Computed values

| crystal | space group | method | result |
|---|---|---|---|
| rhombohedral MoTeSe | #160 | r2SCAN+rVV10 | minimum Mo–Se interatomic distance 2.54 Å; minimum Mo–Te interatomic distance 2.71 Å |
| monoclinic La₃CuO₆ | #10 | r2SCAN meta-GGA | La rms displacement from equilibrium along a, ⟨u_a²⟩^(1/2), at 298 K 0.067 Å; rms vibrational amplitude of La in the b direction at 298 K 0.073 Å; r.m.s. amplitude of thermal vibration of La along the c-axis at T = 298 K 0.071 Å; Cu rms displacement from equilibrium along a, ⟨u_a²⟩^(1/2), at 298 K 0.072 Å; rms vibrational amplitude of Cu in the b direction at 298 K 0.059 Å; r.m.s. amplitude of thermal vibration of Cu along the c-axis at T = 298 K 0.069 Å |